DFT results

formula & case & method & remark & smallest unit-cell parameter [Å] & intermediate unit-cell length [Å] & largest unit cell length [Å] & formula-unit volume [Å^3] & maximum displacement from an ideal lattice site [Å] \\
\hline
anatase TiO2 with 2 Ga for Ti and 1 W for Ti in 8 formula units & lowest arrangement found, stress-free, space group Cm & r2SCAN+rVV10 & not checked against measurements & 3.765 & 3.779 & 9.632 & 34.26 & 0.09 \\
4-layer hexagonal (4H) form of PrAlO$_3$ & stress-free, space group P31c & r2SCAN+rVV10 & not checked against measurements; the 4H hexagonal cell's phonons weren't tested & 5.352 & 5.352 & 8.816 & 54.67 & 0.25 \\